Q: What does revPBE give for BaSrZr2O6 [I-42m] (remark: doubtful: it includes the strain energy of another functional's geometry)?
A: The heat of formation is -3.10 eV/atom.

Q: What does PBEsol give for WCo [#187]?
A: The DOS within ~0.2 eV of E<sub>F</sub> is 1.009 states/eV per atom, the mean carrier speed at the Fermi energy is 3.497 10⁵ m/s, the spin polarization near the Fermi level is -14.53 % and the largest single-site spin moment (m<sub>max</sub>) is 0.471 μ_B.

Task: estimate the PBE result for Au<sub>8</sub>In<sub>3</sub>Bi [#187].
Answer: V/N 20.6 Å^3/atom

Task: estimate the LDA result for CsPbBr<sub>3</sub> [#38].
Answer: calculated E<sub>g</sub> (direct) 1.522 eV

Q: What does MACE-MPA-0 (machine-learned potential) give for HfTiO<sub>4</sub> [#119] (uniaxial strain ε = +1% along [001])?
A: The ΔE vs. the undeformed cell is 0.548 meV atom⁻¹ and the uniaxial stress (+ tensile, − compressive) is 1.328 GPa.

Task: estimate the r2SCAN result for NaCrTeS4 [P2/m].
Answer: net magnetization 0.43 Bohr magnetons per atom

Task: estimate the PBEsol result for GaAlAs<sub>2</sub> [#26].
Answer: calculated band gap 0.98 eV

Task: estimate the PET-OMAD-S (machine-learned potential) result for In<sub>2</sub>AuP<sub>3</sub> [#156].
Answer: softest optical mode frequency at q = 0 (negative if unstable) 37.01 cm-1